r2SCAN gives AlCa₂GeP (#11) (at 300 K) a median mean free path of heat-carrying phonons of 17 nm, a median heat-carrier speed of 2.9 km s⁻¹ and a median phonon lifetime (heat-carrying modes) of 5.3 ps.
r²SCAN+rVV10 gives Zn₃TeSe₂ (#9) (at 300 K) a median mean free path of heat-carrying phonons of 140 nm, a median heat-carrier speed of 2.2 km s⁻¹ and a median phonon lifetime (heat-carrying modes) of 63 ps.
r²SCAN+rVV10 gives NbBr₄ (#12) (at 600 K) a median mean free path of heat-carrying phonons of 5.9 nm, a median heat-carrier speed of 1.6 km s⁻¹ and a median phonon lifetime (heat-carrying modes) of 3.5 ps.
r2SCAN predicts that SnCoCuS₄ (#74) (at 600 K) has a median mean free path of heat-carrying phonons of 57 nm, a median heat-carrier speed of 2.9 km s⁻¹ and a median phonon lifetime (heat-carrying modes) of 17 ps.
r²SCAN+U gives 6H-A NiBa₃Sb₂O₉ (at 600 K) a median mean free path of heat-carrying phonons of 4.4 nm, a median heat-carrier speed of 2.6 km s⁻¹ and a median phonon lifetime (heat-carrying modes) of 1.6 ps.
r2SCAN gives TiPtSr₂O₆ (#14) (at 600 K) a median mean free path of heat-carrying phonons of 4.9 nm, a median heat-carrier speed of 2.9 km s⁻¹ and a median phonon lifetime (heat-carrying modes) of 1.8 ps.
r2SCAN predicts that RuSbO4 (I41md) (at 300 K) has a median mean free path of heat-carrying phonons of 110 nm, a median heat-carrier speed of 3.8 km s⁻¹ and a median phonon lifetime (heat-carrying modes) of 25 ps.
r2SCAN predicts that FePS (P21/c) (at 600 K) has a median mean free path of heat-carrying phonons of 32 nm, a median heat-carrier speed of 4.3 km s⁻¹ and a median phonon lifetime (heat-carrying modes) of 8.5 ps.
r²SCAN+rVV10 gives CaSr₂S₃ (#164) (at 600 K) a median mean free path of heat-carrying phonons of 17 nm, a median heat-carrier speed of 2.7 km s⁻¹ and a median phonon lifetime (heat-carrying modes) of 5.9 ps.
r2SCAN gives W₂ScYN₆ (#15) (at 300 K) a median mean free path of heat-carrying phonons of 81 nm, a median heat-carrier speed of 2.8 km s⁻¹ and a median phonon lifetime (heat-carrying modes) of 27 ps.
r2SCAN predicts that Li8TaNb7O24 (R3) (at 600 K) has a median mean free path of heat-carrying phonons of 7.6 nm, a median heat-carrier speed of 3.5 km s⁻¹ and a median phonon lifetime (heat-carrying modes) of 2.2 ps.
r²SCAN+U predicts that O3-CoLiO₂ (at 300 K) has a median mean free path of heat-carrying phonons of 29 nm, a median heat-carrier speed of 5.1 km s⁻¹ and a median phonon lifetime (heat-carrying modes) of 5.4 ps.
r2SCAN predicts that BeB₂C₂ (#59) (at 600 K) has a median mean free path of heat-carrying phonons of 46 nm, a median heat-carrier speed of 8.9 km s⁻¹ and a median phonon lifetime (heat-carrying modes) of 4.6 ps.
r2SCAN predicts that Y2PdO4 (Pbca) (at 600 K) has a median mean free path of heat-carrying phonons of 7.8 nm, a median heat-carrier speed of 2.9 km s⁻¹ and a median phonon lifetime (heat-carrying modes) of 2.7 ps.
r2SCAN gives CaB₂C₂ (#140) (at 300 K) a median mean free path of heat-carrying phonons of 26 nm, a median heat-carrier speed of 6.7 km s⁻¹ and a median phonon lifetime (heat-carrying modes) of 5.9 ps.
r²SCAN+U predicts that Co2TeO6 (P42/mnm) (at 300 K) has a median mean free path of heat-carrying phonons of 100 nm, a median heat-carrier speed of 4.4 km s⁻¹ and a median phonon lifetime (heat-carrying modes) of 22 ps.
r²SCAN+rVV10 gives SnPbS₃ (#62) (at 300 K) a median mean free path of heat-carrying phonons of 20 nm, a median heat-carrier speed of 1.7 km s⁻¹ and a median phonon lifetime (heat-carrying modes) of 12 ps.
r²SCAN+rVV10 gives PtGeO₄ (#12) (at 600 K) a median mean free path of heat-carrying phonons of 45 nm, a median heat-carrier speed of 4.0 km s⁻¹ and a median phonon lifetime (heat-carrying modes) of 12 ps.
r2SCAN predicts that Al₂BaSb₂O₇ (#155) (at 600 K) has a median mean free path of heat-carrying phonons of 6.7 nm, a median heat-carrier speed of 2.1 km s⁻¹ and a median phonon lifetime (heat-carrying modes) of 3.2 ps.
r²SCAN+rVV10 gives NiCl₂O₈ (#148) (at 300 K) a median mean free path of heat-carrying phonons of 13 nm, a median heat-carrier speed of 2.8 km s⁻¹ and a median phonon lifetime (heat-carrying modes) of 4.1 ps.
r²SCAN+rVV10 gives Ga4SnSb2Se (I-42m) (at 300 K) a median mean free path of heat-carrying phonons of 150 nm, a median heat-carrier speed of 2.0 km s⁻¹ and a median phonon lifetime (heat-carrying modes) of 66 ps.
r2SCAN gives ilmenite-type ZnSiO₃ (#148) (at 600 K) a median mean free path of heat-carrying phonons of 15 nm, a median heat-carrier speed of 4.3 km s⁻¹ and a median phonon lifetime (heat-carrying modes) of 3.2 ps.
r2SCAN predicts that TiMn₃S₆ (#146) (at 300 K) has a median mean free path of heat-carrying phonons of 20 nm, a median heat-carrier speed of 2.8 km s⁻¹ and a median phonon lifetime (heat-carrying modes) of 5.6 ps.
r2SCAN predicts that Zn2PtO4 (P4322) (at 600 K) has a median mean free path of heat-carrying phonons of 100 nm, a median heat-carrier speed of 2.8 km s⁻¹ and a median phonon lifetime (heat-carrying modes) of 31 ps.